SiH3N(C(CH3)(NCH(CH3)2))(CH(CH3)2) adsorbed on Si-terminated CoSi2(111)
functional: rev-vdW-DF2
change in zero-point energy upon adsorption: 0.04 eV
net QTAIM charge on the adsorbate: -0.13 e
ΔΦ$_{ads}$ at an area of 1.49 nm² per adsorbate: -1.33 eV
top harmonic vibrational frequency of the adsorbed species: 3073 1/cm

SiH2Cl adsorbed on Ru(0001)
functional: rev-vdW-DF2
remark: this method missed its lab check; some starts fell apart, so it may be short-lived
formation energy referenced to gas-phase SiH$_4$, HCl and H$_2$: -3.32 eV